First-principles data

DFT-HSE06 predicts that SrSe2 (space group Pnma) has a calculated direct band gap of 1.14 eV and a calculated band gap with SOC of 0.92 eV.
DFT-r2SCAN gives RuCo3V2 (space group Cmmm) a V_zz(V) of 1.56 ×10²¹ V/m², a V quadrupolar asymmetry parameter η_Q of 0.39, a V quadrupolar coupling magnitude of 1.97 MHz, a highest V NQR frequency of 0.415 MHz, a V_zz(Ru) of 0.88 ×10²¹ V/m² and a Ru quadrupolar asymmetry parameter η_Q of 0.57.
DFT-HSE06 gives Hf2CuCs3Te10 (space group P-1) a calculated direct band gap of 1.82 eV, a calculated band gap with SOC of 1.67 eV and a calculated direct band gap with SOC of 1.74 eV.
r2SCAN+rVV10 gives C4H32Ca3O26P2 (space group P-1) a V_zz(P) of 0.36 ×10²¹ V/m² and a P quadrupolar asymmetry parameter η_Q of 0.64.
DFT-r2SCAN gives NbInF5 (space group Imma) a ΔE_f of -2.83 eV atom⁻¹.
r2SCAN+rVV10 predicts that C4H5N3O5 (space group Cmc21) has a 2p orbital population per N atom (occupied states) of 3.5 and a mean energy of the filled nitrogen 2p states measured from the valence band edge of -5.43 eV.
DFT-r2SCAN predicts that AuPd2Mo (space group R-3m) has a ΔE_f of -0.03 eV atom⁻¹.
r2SCAN+rVV10 gives Ba5P3H (space group P63/mcm) a ⟨q_Bader⟩(Ba) of 1.28 e, a ⟨q_Bader⟩(P) of -1.87 e and a ⟨q_Bader⟩(H) of -0.75 e.